First-principles data

We ran GGA-PBEsol on LiBSeTe (Pmm2) and found that its heat of formation is -0.2 eV/atom.